Computed values

Formula, Case, Theory, Result
an intermediate of the gas-phase ligand exchange Hf(CH3O)2(CH3)2 + Al(CH3)3 → Hf(CH3O)(CH3)3 + Al(CH3O)(CH3)2, "singlet, with both the old and the new bonds", ωB97X-D3(BJ), entropy at 298 K and 1 bar relative to the separated reactants -207.6 J/(mol K); total Hirshfeld charge on the first reactant's atoms 0.10 e
reactant complex of the gas-phase reaction Mo(cyclo[CH2CHCHCHCHCHCH])(CO)2 + Si(OH)(CH3)(OSiH3)2 → MoH(cyclo[CH2CHCHCHCHCHCH])(OSi(CH3)(OSiH3)2)(CO)2, singlet; second reactant: a molecular model of a silanol beside a methyl; surface modeled: a low-k organosilicate, ωB97X-D3(BJ), entropy at 298 K and 1 bar relative to the separated reactants -231.9 J/(mol K); Mo-Si distance (additional bond between the two reactants) 2.55 Å; Mo-Si Mayer bond order (additional bond between the two reactants) 0.65; Mo-H distance (additional bond between the two reactants) 1.75 Å; Mo-H Mayer bond order (additional bond between the two reactants) 0.50; total Hirshfeld charge on the first reactant's atoms 0.24 e
"product complex (PC) for Co(CH2CHCH2)(CO)3 + H2O2 → Co(OOH)(CO)3 + CH3CHCH2 (protolysis, gas phase)", singlet, ωB97X-D3(BJ), entropy at 298 K and 1 bar relative to the separated reactants -149.8 J/(mol K); total Hirshfeld charge on the first reactant's atoms 0.23 e